According to band alignment in G0W0 (on r²SCAN's bands), a (1 0 $\bar{1}$) slab of Na$_3$BiO$_4$ (P2/c) (against: water) has a G₀W₀ ionisation potential (IP) of 6.82 eV, an electron affinity from one-shot GW of 3.52 eV, an E$_{CBM}$ − E(H⁺/H₂) at pH 7 (G0W0, vacuum energy scale) of 0.51 eV, a depth of the G₀W₀ valence band maximum below the water oxidation level at pH 7 of 1.57 eV and a min(HER margin, OER margin) at pH = 7 (G0W0, lowest-energy facet) of 0.51 eV.

At the band alignment in G0W0 (on r²SCAN's bands) level, a (0 0 1) slab of Ra$_2$PO$_2$N$_2$H (Pnma) shows a G₀W₀ ionisation potential (IP) of 4.02 eV and an electron affinity from one-shot GW of -1.07 eV.

At the G0W0 from r²SCAN, with the vacuum from r²SCAN level, the (001) surface of Sr4Sm4Ga3AlO16 (C2) (against: CdTe) (remark: 4f levels left out) shows a G₀W₀ ionisation potential (IP) of 5.82 eV and an electron affinity from one-shot GW of -0.43 eV.

According to band alignment in G0W0 (on r²SCAN's bands), the (0001) surface of ZnGe4(AsO4)6 (R-3) has a G₀W₀ ionisation potential (IP) of 10.28 eV and an E$_{vac}$ − E$_{CBM}$ (G0W0, most stable face) of 4.56 eV.

According to band alignment in G0W0 (on r²SCAN's bands), a (0001) slab of NaPrTe$_2$ (R$\bar{3}$m) (remark: about 1.4 eV more on a face of like energy; 4f levels left out) has a G₀W₀ ionisation potential (IP) of 4.44 eV and an E$_{vac}$ − E$_{CBM}$ (G0W0, most stable face) of 2.07 eV.

According to band alignment in G0W0 (on r²SCAN's bands), a (1 0 1) slab of Cs$_2$RbAl$_2$AsSe$_3$ (P2$_1$2$_1$2$_1$) has a G₀W₀ ionisation potential (IP) of 3.94 eV and an E$_{vac}$ − E$_{CBM}$ (G0W0, most stable face) of 0.77 eV.

According to G0W0 from r²SCAN, with the vacuum from r²SCAN, a (0001) slab of CaY$_3$BiSi$_3$O$_{13}$ (P$\bar{3}$) has a G₀W₀ ionisation potential (IP) of 7.26 eV and an electron affinity from one-shot GW of 0.92 eV.

According to band alignment in G0W0 (on r²SCAN's bands), a (0001) slab of InCrNbO$_7$ (P$\bar{3}$) has a G₀W₀ ionisation potential (IP) of 10.27 eV and an E$_{vac}$ − E$_{CBM}$ (G0W0, most stable face) of 6.48 eV.

Experimentally, Ga2O3 (C2/m) has an electron affinity of 4 eV (approximate). According to band alignment in G0W0 (on r²SCAN's bands), a (0001) slab of gallium sesquioxide (P$\bar{3}$m1) (remark: the crystal distorts in a learned potential) has a G₀W₀ ionisation potential (IP) of 10.09 eV and an E$_{vac}$ − E$_{CBM}$ (G0W0, most stable face) of 7.48 eV.

According to band alignment in G0W0 (on r²SCAN's bands), the (110) surface of Zn2SiO4 (I-42d) (remark: about 1.3 eV less on a face of like energy) has a G₀W₀ ionisation potential (IP) of 9.85 eV and an electron affinity from one-shot GW of 4.12 eV.

At the band alignment in G0W0 (on r²SCAN's bands) level, a (0 1 1) slab of NaTlAs$_4$O$_{12}$ (C2/m) (remark: about 0.7 eV less on a face of like energy) shows a G₀W₀ ionisation potential (IP) of 10.06 eV and an E$_{vac}$ − E$_{CBM}$ (G0W0, most stable face) of 6.38 eV.

At the G0W0 from r²SCAN, with the vacuum from r²SCAN level, a (01$\bar{1}$2) slab of rhombohedral Ba$_2$BiSbO$_6$ shows a G₀W₀ ionisation potential (IP) of 4.78 eV and an electron affinity from one-shot GW of 1.50 eV.